Computed values

Crystal	Case	Theory	Remark	Result
Si$_{32}$C$_{16}$O$_{48}$H$_{32}$ model of organosilicate glass (SiCOH) in which one bridge in four is CH$_2$	reaction Si-O + NH3 → Si-NH2 + H-O of one molecule with one Si-O bond, at one 1.62 Å bond picked as typical, with the attacked Si bonded to 4 O, and the leaving O to 2 Si at an angle of 136° to the bond	PBE0-D3(BJ) on r2SCAN+rVV10 geometries	the glass is a bond-switching model	theoretical E$_g$ (Γ point, unreacted cell without the molecule) 7.17 eV; theoretical HOMO–LUMO gap of the reactant-complex cell at Γ 6.91 eV; theoretical transition-state band gap at Γ 6.97 eV; theoretical E$_g$ (supercell, Γ, product state) 6.79 eV
N dopant at the O site of amorphous Ga-Zn-O with cation ratio Ga:Zn = 1:5	charge +1, as N bonded to an O, with O bonded to Zn at 2.03 Å, Zn at 2.06 Å, Zn at 2.36 Å, and N bonded to Ga at 1.91 Å, Zn at 1.97 Å, Zn at 1.98 Å	DFT-r2SCAN	a learned potential made the glass	bond length d(O-N) 1.545 Å; highest harmonic vibrational frequency of the defect atoms (host fixed) 756 1/cm; QTAIM charge of that O atom -0.88 e; QTAIM charge of that N atom -0.94 e
gas-phase reaction NiCp(NO) → Ni(NO) + Cp	-	optB88-vdW//PBE0-D3(BJ)	not checked against measurements	molar enthalpy of reaction at 298 K 410.9 kJ mol⁻¹
non-crystalline SiOCN with 11 atom % H (represented by Si$_{40}$O$_{40}$N$_{18}$C$_{10}$H$_{14}$)	one H2O molecule	r2SCAN on r2SCAN+rVV10 geometries	not checked against measurements; the glass is a bond-switching model; for the intact gas, which may also react with the glass	solution energy E$_{sol}$ at the lowest-energy site (gas-phase reference, negative = bound, median over 5 simulation cells) -0.57 eV
CH$_3$NCCH$_2$* → CH$_3$NC* + CH$_2$* on Si-terminated RhSi(011) (MnP type, lattice parameters b < a < c)	-	r2SCAN+rVV10//rev-vdW-DF2	not checked against measurements	reaction energy relative to isolated adsorbed species, without coadsorbate interactions 1.03 eV
TiO$_2$ (rutile)	(100) film at +2% biaxial strain, space group Pnn2, the ideal rutile cell's axes, single domain at 0 K and fixed strain	r2SCAN+rVV10 with PBEsol's Born charges and ε∞	this method missed its lab check; functionals disagree on how polar it is; the cell is polar, so this may be a frozen ferroelectric's response; undoped rutile TiO2 comes out much too soft	out-of-plane dielectric constant between fields of ±1 MV/cm 287; electric-field-induced polarisation normal to the film plane at 1 MV/cm 25.37 μC cm⁻²; dielectric energy storage density under a field of 1 MV/cm perpendicular to the film 12.47 J/cm³
clean beta-phase Si$_3$N$_4$(0001) substrate after HfCl$_4$ adsorption	coverage 0.67 per nm², intact	CCSD(T)-corrected RPA+rSE//r2SCAN+rVV10	not checked against measurements; partly dissociated, with a bond stretched by over 18%; the surface is metastable, as it has a lower form	binding energy to the surface (negative if bound) -5.92 eV
bare Ir(111)	O atom (bonded to C, and to Ir of the surface) of intact adsorbed acetic acid, coverage 0.98 per nm²	RPBE ΔSCF on r2SCAN+rVV10 geometries	not checked against measurements	ΔE$_B$(O 1s) relative to C-bonded O in AcOH gas with the surface's pre-adsorption work function added -0.68 eV
a 5-atom Ir cluster on W(110)	lowest flat-lying form	r2SCAN+rVV10	-	r$_{min}$(Ir-Ir) within the cluster 2.76 Å; d$_{min}$(W_surf) 2.45 Å; cluster net charge from Bader analysis -3.96 e; cluster-projected net spin moment, Hirshfeld scheme 0.0 μB; cluster/support interaction energy with the isolated cluster kept at its adsorbed geometry (positive for attraction) 30.53 eV
m-HfO$_2$	Mg substitutional on Hf (MgHf), charge -1, spin 1/2, about C1 symmetry, nucleus: O with 2 Hf at 1.98 to 2.00 Å and 1 Mg at 2.13 Å, 2.77 Å from the atom with the most spin	DD-PBE0 on HSE06 geometries	this charge is never the stable one	isotropic part of the ¹⁷O hyperfine tensor -3.11 MHz; ¹⁷O anisotropic HFCC A$_{aniso}$ (A∥ = A$_{iso}$ + 2A_aniso) -4.41 MHz; oxygen-17 quadrupole coupling constant (QCC) 1.18 MHz; spin-up minus spin-down electron count in the atom's Voronoi cell 0.023 electrons
surface reaction MoBr$_4$_ads → MoBr$_3$_ads + Br_ads on Mo(110) with 5.3 × 10¹⁴ cm⁻² of preadsorbed I	1.12 nm² cell	harmonic transition-state theory on rev-vdW-DF2	this method missed its lab check on clean surfaces' barriers; the layer rearranges into a higher form than its reference, and a lower one may exist; the barrier may be too high, as the path starts above the reactants' lowest state; the barrier may be too low, as DFT didn't follow the whole path	base-10 logarithm of the forward reaction rate constant in s⁻¹ at 200 °C -0.8; base-10 logarithm of the forward reaction rate constant in s⁻¹ at 300 °C 1.5; base-10 logarithm of the forward reaction rate constant in s⁻¹ at 400 °C 3.2; log10 of the backward rate constant in site⁻¹ s⁻¹ at 300 °C and unit coverages -5.3
interstitial H in amorphous In-Ga-Zn oxide (In:Ga:Zn = 1:4:1)	mean over sites	HSE06 (relaxed in HSE06)	a learned potential made the glass; not checked against measurements; leaves out levels buried in the valence band, so may be too shallow; some of its traps are shallow in r2SCAN, and may ionise in a larger cell	filled Kohn-Sham defect level relative to the conduction band minimum (charge -1, as a hydroxyl beside two trapped electrons) -1.41 eV